[HSE06-D3(BJ)//r²SCAN+rVV10 with a CCSD(T) cluster correction] (101)-oriented α-cristobalite SiO2 with 4.9 single surface silanol groups per square nanometer, etch step (*O)3TiF + H2O(g) → (*O)2TiF(OH)···*OH (H2O adding across the Ti-O back bond; Ti in place of the reacting Si atom), 1.63 nm² surface cell (remark: not checked against measurements): binding energy of the reactant to the surface (negative if bound) = -0.66 eV, energy change on forming the product from the separated reactants = -0.11 eV
[RPBE//r²SCAN+rVV10] Si(001)-(2×1) with all other surface sites capped by H, reaction GeCl4(g) → GeCl3* + Cl* (dissociative adsorption) at the two atoms of one dimer (bare Si and bare Si), 2.36 nm² surface cell (remark: not checked against measurements): binding energy before reaction (negative if bound) = 0.29 eV, E(product) − E(separated reactants) = -2.17 eV